Calculated properties

Compound	Space group	System	Functional	Remark	Result
tetragonal PdPt4CrP	P4/mmm	substitutional iridium impurity at the platinum site, 1 in every 16 substituted	PBEsol+DMFT	-	maximum PM-phase persistent d-shell moment 3.772 μB; instantaneous d-shell moment (maximum over sites) 3.959 μB
tetragonal AlFe2	I4/mmm	(110) facet, film thickness 10.1 Å	PBEsol+DMFT	-	maximum PM-phase persistent d-shell moment 1.902 μB; instantaneous d-shell moment (maximum over sites) 2.418 μB; effective mass enhancement 3.985
SrFe2OSe2	Pmmn	Na substituting for Sr, 1 in 4	PBEsol+DMFT	not the ground state	maximum PM-phase persistent d-shell moment 3.870 μB; instantaneous d-shell moment (maximum over sites) 3.913 μB
Al2Cr	-	(001)-oriented film, t ≈ 12 Å, outermost Al atoms replaced with Mg	PBEsol+DMFT	-	maximum PM-phase persistent d-shell moment 3.524 μB; instantaneous d-shell moment (maximum over sites) 3.724 μB
tetragonal NbSr2O4	I4/mmm	-	PBEsol+DMFT	-	maximum PM-phase persistent d-shell moment 0.367 μB; instantaneous d-shell moment (maximum over sites) 1.493 μB; effective mass enhancement 1.384
cubic Pd7Fe	Fm-3m	substitutional nickel impurity at the iron site, 1 in every 4 substituted	PBEsol+DMFT	-	maximum PM-phase persistent d-shell moment 3.106 μB; instantaneous d-shell moment (maximum over sites) 3.192 μB
HfCo3Al2	P-3m1	neutral Co vacancy (next to 4 Al and 4 Hf), 36-atom cell	PBEsol+DMFT	-	maximum PM-phase persistent d-shell moment 0.376 μB; instantaneous d-shell moment (maximum over sites) 1.421 μB
cubic AlCuCo	F-43m	substitutional platinum impurity at the copper site, 1 in every 8 substituted	PBEsol+DMFT	-	maximum PM-phase persistent d-shell moment 0.603 μB; instantaneous d-shell moment (maximum over sites) 1.533 μB
cubic Pd3V	Pm-3m	-	PBEsol+DMFT	-	maximum PM-phase persistent d-shell moment 1.731 μB; instantaneous d-shell moment (maximum over sites) 2.444 μB
tetragonal VMgO2	I41/amd	substitutional zirconium impurity at the vanadium site, 1 in every 8 substituted	PBEsol+DMFT	-	maximum PM-phase persistent d-shell moment 2.888 μB; instantaneous d-shell moment (maximum over sites) 2.966 μB
tetragonal NiCo4Rh2Ir	I4/mmm	-	PBEsol+DMFT	-	maximum PM-phase persistent d-shell moment 0.903 μB; instantaneous d-shell moment (maximum over sites) 1.686 μB; effective mass enhancement 2.160
rhombohedral Hf2TiCr2N5	R-3m	-	PBEsol+DMFT	-	maximum PM-phase persistent d-shell moment 2.660 μB; instantaneous d-shell moment (maximum over sites) 2.942 μB